Simulation summary

Formula & Space group & Method & Formation energy [eV per atom] \\
\hline
AlGa2Mg3 & Ibam & r2SCAN & -0.11 \\